Computed values

DFT-PBEsol predicts that the band of the umbrella of CH3 bonded to Si (2 modes per cell) at the reacting site after the step O-H* + SiMe3(NEt2) → O-SiMe2(NEt2)* + CH4 on amorphous SiO2 with 4.1 OH per nm² (1.5 nm² cell) (remark: not checked against measurements; one small patch, and a learned potential made the glass; the product may have lower forms) has an infrared intensity I⊥ (per cell, field perpendicular to the surface plane) of 33 km/mol.

rev-vdW-DF2 gives the band of the rock of GeH2 bonded to Ge (mixed with the rock of GeH2 bonded to two Ge; one mode per cell) at the reacting site after the step Ge2H6(g) → Ge2H5* + H* (at neighbouring atoms of two dimers in one row (bare Si and bare Ge)) on clean Si(001)-2×1 (2.4 nm² cell) (remark: not checked against measurements; the product may have lower forms) an infrared intensity I⊥ (per cell, field perpendicular to the surface plane) of 0.0 km/mol.